Simulation summary

At the TPSS level, Pt2CoNi4Al7 in Pm, monoclinic (remark: doubtful: it includes the strain energy of another functional's geometry) shows an energy relative to the composition-weighted average of Pt2Ni5Al7 and Pt2Co5Al7 in their P2/m forms of 5.130 meV/atom.